Task: estimate the vdW-DF3-opt2 result for tetragonal ordered Ba2Zr0.8Ti0.2S4 (space group I4/m, tetragonal).
Answer: net magnetization 0.00 Bohr magnetons per atom

Q: What does r2SCAN give for monoclinic Th2As3S (space group P2_1/m, monoclinic)?
A: The net magnetization is 0.00 Bohr magnetons per atom.

Q: What does r2SCAN give for tetragonal ScHfPt5 (space group P4/mmm, tetragonal)?
A: The net magnetization is 0.00 Bohr magnetons per atom.

Q: What does r2SCAN give for rhombohedral Ge3Ir2Te3 (space group R-3, rhombohedral)?
A: The net magnetization is 0.00 Bohr magnetons per atom.

Task: estimate the r2SCAN result for orthorhombic TiPt5Si (space group Cmcm, orthorhombic).
Answer: net magnetization 0.00 Bohr magnetons per atom

Q: What does r2SCAN give for Zn2Be2TeSe3 (space group Pc)?
A: The net magnetization is 0.00 Bohr magnetons per atom.

Q: What does r2SCAN give for monoclinic LiSr2Mg2AlN4 (space group P2_1/m, monoclinic)?
A: The net magnetization is 0.00 Bohr magnetons per atom.

Task: estimate the HSE06 result for orthorhombic ordered Ga0.25Al0.75Sb0.25As0.75 (space group Pmm2, orthorhombic).
Answer: net magnetization 0.00 Bohr magnetons per atom

Q: What does r2SCAN give for hexagonal Na2SiO3 (space group P6_3mc, hexagonal)?
A: The net magnetization is 0.00 Bohr magnetons per atom.

Task: estimate the r²SCAN+rVV10 result for tetragonal MgIn2SnAs4 (space group I-4, tetragonal).
Answer: net magnetization 0.00 Bohr magnetons per atom

Task: estimate the r2SCAN result for monoclinic Li3Ti3Mo4Si4N16 (space group P2/m, monoclinic).
Answer: net magnetization 0.00 Bohr magnetons per atom

Q: What does r²SCANh give for Ca8Ge15OsO40 (space group Pm) (remark: the magnetic order is undecided)?
A: The net magnetization is 0.03 Bohr magnetons per atom.

Q: What does r²SCAN+U give for Ba2Sr2Ni8CrV7O32 (space group P1)?
A: The net magnetization is 0.00 Bohr magnetons per atom.

Task: estimate the r2SCAN result for tetragonal Ba2CeNbN4 (space group P4mm, tetragonal) (remark: the magnetic order is undecided).
Answer: net magnetization 0.00 Bohr magnetons per atom

Task: estimate the r2SCAN result for monoclinic NiHf3S6 (space group C2/m, monoclinic).
Answer: net magnetization 0.00 Bohr magnetons per atom

Task: estimate the r²SCAN+rVV10 result for KSrSc2Zn8 (space group P6/mmm).
Answer: net magnetization 0.00 Bohr magnetons per atom